{"compound": "R3m phase of InGaZnO₄ with zirconium impurities occupying 4% of the zinc lattice sites (4.9×10²⁰ per cm³)", "system": "Ga and Zn ordered into distinct layers, ordered neutral dopants, lattice fixed at undoped-host r2SCAN values, 3m site", "method": "DFT (r2SCAN)", "remark": "not checked against measurements", "mean nearest-neighbor distance of Zr [Å]": 1.992, "shortest nearest-neighbor distance of Zr [Å]": 1.991, "longest nearest-neighbor distance of Zr [Å]": 1.993, "displacement of Zr from the lattice site [Å]": 0.03, "mean nearest-neighbor distance of the replaced atom in the undoped host [Å]": 1.987}